Computed values

bare Ru(0001) surface versus a methylated amorphous SiO$_2$ surface used to model SiOCH, with 2.8 Si-CH$_3$ and 1.4 OH per nm², initial uptake of tricarbonyl(trimethylenemethane)ruthenium after the inhibitor benzaldehyde (100 Pa; a layer with a one-molecule gap in each cell wherever it stays), p$_{precursor}$ = 10 Pa by transition-state theory on rev-vdW-DF2//r2SCAN+rVV10 (no better than guessing on published processes) (remark: this method missed its lab check on sticking probabilities; first steps on ideal surfaces, not a film's selectivity; one patch of a glass that a learned potential made; the slab may have a lower form; this approach missed its lab check on selectivity; uptake on Ru(0001) may be too high; uptake on SiOCH is rough) → log10 of the uptake rate ratio of Ru(0001) to SiOCH at 150 °C 7.1